At the PW91 level, tetragonal Ca2Fe2OS2F2 [I4/mmm] (remark: doubtful: it includes the strain energy of another functional's geometry) shows an E_f of -2.01 eV/atom.